[DFT (r2SCAN)] amorphous In-Ga-O with In:Ga = 1:1, Ga atom (with a share of the trapped electrons; neighbours O at 1.88, 1.88 and 1.94 Å; nearest metal Ga at 2.58 Å; 1.59 Å from the defect) at an O vacancy (charge 0; the missing O was bonded to 1 In and 2 Ga; nearest metals Ga at 1.5 Å, Ga at 1.6 Å, In at 2.3 Å, In at 3.5 Å and Ga at 3.6 Å) (remark: a learned potential made the glass; includes a lasting rearrangement of the glass): increase in s-electron count within the atomic sphere relative to the same atom without the defect = 0.07